A C atom (bonded to 1 H at 1.08 Å and 3 C at 1.64 to 1.65 Å; 0.9 Å from the defect's centre; 0.9 Å into the 4H-SiC from the interface at the Si face (0001) of 4H-SiC) at a regular C-C bond with added F (charge -1; 0.2 Å into the 4H-SiC from the interface at the Si face (0001) of 4H-SiC) in a stack of SiO2/4H-SiC (polar faces, model 4) was studied in HSE06 ΔSCF (remark: atoms' shifts narrowly missed their lab check; one small model of the interface; the passivant doesn't stay bonded at the defect), where its C 1s chemical shift relative to the same atom in the absence of the defect equals -0.61 eV.